{"compound": "KRbCd2Ir2Cl12", "space_group": "C2, monoclinic", "method": "r2SCAN", "E_mix (ref. RbCdIrCl6 and KCdIrCl6, both P312) [meV/atom]": 1.563}